Computed values

- GaN, vacancy-As pair (V$_\text{Ga}$–As$_\text{N}$), charge -2, spin 1/2, about Cs symmetry, nucleus: Ga with 4 N at 1.94 to 1.95 Å, 5.41 Å from the atom with the most spin, mean of 2 alike: r2SCAN on HSE06 geometries quadrupole coupling eQVzz/h of ⁶⁹Ga 3.00 MHz, net spin on the atom (in its Voronoi cell) 0.003 electrons
- amorphous InGaZnO_x (In/Ga/Zn molar ratio 5/1/6), O atom (neighbours Zn at 2.00 Å (which has 5 O), Zn at 2.00 Å (4 O), Zn at 2.07 Å (4 O), In at 2.12 Å (3 O); 4.07 Å from the defect) at an O vacancy holding one H (charge 0; as H on metal; the missing O was bonded to 2 In and 2 Zn; nearest metals Zn at 1.9 Å, Zn at 2.1 Å, In at 2.1 Å, In at 2.3 Å and In at 3.7 Å): HSE06 on r2SCAN geometries (remark: a learned potential made the glass; this form is never the stable one in HSE06) net s spin on the atom (in its PAW sphere) 0.003 electrons, net p spin on the atom (in its PAW sphere) 0.068 electrons
- the gas-phase dissociative electron attachment e⁻ + iPrCpH → C7H9 (SMILES C[CH]C1=CC=CC1) + CH3⁻, parent molecule: 1-isopropylcyclopentadiene: CCSD(T)//ωB97X-D3(BJ) (remark: not checked against measurements) thermochemical threshold energy at 0 K 2.87 eV
- twin boundary on (32$\bar{5}$3) in hcp Zr: RPBE (remark: not checked against measurements; a lower structure may exist; may depend on the cell's size) work of separation 2.62 J/m²
- CdTe in F$\bar{4}$3m, #216, slip by 1/2[110] on (001), interplanar spacing 1.64 Å at the slip plane: LDA on r2SCAN geometries (remark: not checked against measurements) unstable stacking fault energy (also relaxed sideways) 951 mJ/m²
- Pca2_1 Hf$_{0.5}$Zr$_{0.5}$O$_2$ (001) slab in vacuum (4 cation layers), pristine surfaces, after in-plane lattice relaxation, polar axis [001], Hf and Zr occupying alternate planes, areas and face polarity assigned from the unrelaxed cut: HSE06 on r2SCAN+rVV10 geometries (remark: not checked against measurements) energy of the crystal that it was cut from relative to the bulk monoclinic (P21/c) phase 67.1 meV per cation
- scandium-doped ZrO$_2$ in the polar Pca2_1 phase, Sc on 6.25% of cation sites with compensating V_O on 1.56% of O sites, (111) growth plane, -2% biaxial strain, disorder represented by a single quasi-random Zr$_{30}$Sc$_2$O$_{63}$ supercell: r²SCAN (remark: not checked against measurements) lattice constant a 5.226 Å, lattice constant b 5.032 Å, lattice constant c 5.085 Å
- gas-phase dissociative ionization e⁻ + BH2(OEt) → BH2 + OEt⁺ (rearranged) + 2 e⁻: CCSD(T)//ωB97X-D3(BJ) (remark: not checked against measurements) thermochemical threshold energy at 0 K 12.34 eV
- Ge in Fd$\bar{3}$m, #227, coherent twin boundary on (111), p-type, carrier concentration 2×10²⁰ cm⁻³: PBEsol on r2SCAN geometries (remark: not checked against measurements) fault energy 31.0 mJ/m²
- AlMe2(OiPr) adsorbed on bare amorphous InGaZnO4, coverage 0.86 × 10¹⁴ cm⁻², molecular state: r2SCAN+rVV10 (remark: one small patch, and a learned potential made the glass) net Bader charge on the adsorbate 0.13 e, vacuum level shift on adsorption -0.37 eV
- electron attachment to an isolated SiH$_2$(OH)$_2$ molecule with dissociation into neutral SiH$_2$(OH) and the OH⁻ anion: PBE0-D3(BJ)//ωB97X-D3(BJ) (remark: not checked against measurements) thermochemical threshold energy at 0 K 3.78 eV
- amorphous Ta$_2$O$_5$ surface with 4.7 OH groups per nm² after bis(ethylcyclopentadienyl)ruthenium reacts with O-H* to form O-Ru(EtCp)* and release ethylcyclopentadiene, reaction Ru(EtCp)* + H2 → RuH* + EtCpH, 1.27 nm² periodic slab model: optB88-vdW//r2SCAN+rVV10 (remark: not checked against measurements; one patch of a glass that a learned potential made; the slab has a lower form) reaction energy (from the separated reactants to the separated products, with the surface annealed) 4.08 eV